{"formula": "amorphous SiO2 with 4.1 OH/nm²", "case": "bis(cyclopentadienyl)dimethylhafnium adsorbed on a full inhibitor layer of butylphosphonic acid (bound by BuPO3H2 + OH* → PC4H10O3* + H2O; 3.4 per nm²), less one molecule per cell,, lateral cell area: 1.45 nm²", "xc": "r²SCAN+rVV10", "remark": "one patch of a glass that a learned potential made; the slab has a lower form", "minimum H(molecule)–O(inhibitor) distance [Å]": 2.43, "vertical distance of the precursor's Hf above the undisturbed layer's highest heavy atom [Å]": -0.3, "Bader charge of the adsorbate [e]": 0.01}
{"formula": "In-Ga-Zn oxide (amorphous, 1:3:6 metal atomic ratio)", "case": "Zn atom (bonded to 4 O; 3.14 Å from the defect) at an O vacancy (charge +2; the missing O was bonded to 2 Ga and 2 Zn; nearest metals Zn at 2.4 Å, Ga at 2.4 Å, Zn at 2.5 Å, Ga at 3.0 Å and Zn at 3.1 Å)", "xc": "r²SCAN", "remark": "such values missed their lab check; a learned potential made the glass", "⁶⁷Zn NQCC (C_Q) [MHz]": -23.9, "EFG asymmetry parameter η": 0.68}
{"formula": "the reaction MoO2Br2* → MoOBr2* + O* on Mo(321)", "xc": "rev-vdW-DF2", "remark": "this method puts whole depositions too far uphill; a pose with a barely broken bond is lower", "reaction energy with each species adsorbed separately [eV]": -0.25}
{"formula": "Si", "case": "Pd–H defect pair (Pd_Si–H_i), charge 0, C1 symmetry, local vibrational mode: the highest of 2, mainly a stretch of Pd-H", "xc": "r²SCAN", "ν_harm [1/cm]": 1664, "vibrational wavenumber in the harmonic approximation using a cell with 64 sites and a single k point [1/cm]": 1620, "harmonic wavenumber with deuterium substituted for the hydrogen atom of the defect [1/cm]": 1182}
{"formula": "first intermediate in the aqueous cleavage of the Si-N bond of Si(NH2)3-NHSiH3 (a cluster model of silicon nitride) by F⁻ with NH4⁺", "case": "3 further explicit waters, etchant at 1 mol/L, its parts already together, associative path; at this point: adduct", "xc": "B3LYP-D4/C-PCM", "Si–N_LG distance (LG: leaving group) [Å]": 1.755, "interatomic distance between Si and F in the new bond [Å]": 1.848, "entering group–reaction centre–leaving group bond angle [degrees]": 86}
{"formula": "alpha-Al2O3", "sg": "R-3c", "case": "C on O's site", "xc": "DD-RSH-CAM", "minimum C–Al interatomic distance in charge state -2 [Å]": 1.83, "C displacement from the ideal lattice site, charge state -2 [Å]": 0.01}
{"formula": "alpha-AlF3", "sg": "#167", "case": "As at an interstitial site", "xc": "DD-RSH-CAM", "remark": "the guest may have taken a host atom's site; this charge state isn't settled", "minimum As–Al interatomic distance in charge state -2 [Å]": 2.28}
{"formula": "L12 Al3Sc", "case": "Ga dopant on a Sc site", "xc": "RPBE", "remark": "not checked against measurements", "principal value of the isotropic elastic dipole tensor, P (positive = expansive) [eV]": 1.3}
{"formula": "YRuSi", "sg": "Pnma", "case": "r2SCAN structure, axes b < a < c", "xc": "HSE", "ballistic conductance per unit area across the (111) plane [×10¹⁵ S/m²]": 0.449}
{"formula": "PSG with a 1:8 P:Si atomic ratio (modeled as Si32P4O74)", "case": "reaction P-O + H2 → P-H + H-O of one molecule with one P-O bond, at one 1.55 Å bond picked as typical, with the attacked P bonded to 4 O, and the leaving O to 1 P and 1 Si at an angle of 145° to the bond, before the molecule comes", "xc": "r²SCAN+rVV10", "remark": "the glass is a bond-switching model", "Bader effective charge of the P being attacked [e]": 3.76, "Bader charge q(O) of the leaving atom [e]": -1.60}
{"formula": "clean W(100) surface", "case": "one impact of a neutral 8 eV He atom, target at 0 K, bombarded at normal incidence, line of incidence 1.45 Å from W in the surface plane and 1.35 Å from W 1.5 Å beneath it, depth zero at the highest host atom, negative on the vacuum side", "xc": "r²SCAN molecular dynamics", "remark": "one trajectory, not a mean", "E_kin,slab(t = 152.8 fs) [eV]": 1.77}
{"formula": "(2×2)-O_fcc/Ir(111) at θ_O = 0.25", "case": "C atom (bonded to H and 2 C, and to Ir of the surface) of intact adsorbed acetylacetone (enol), coverage 0.98 × 10¹⁴ cm⁻²", "xc": "RPBE ΔSCF on r²SCAN+rVV10 geometries", "remark": "its lab check passed, but had no case like this; a bond of the surface opens", "BE(C 1s) relative to the Fermi edge with single-line experimental calibration [eV]": 283.45}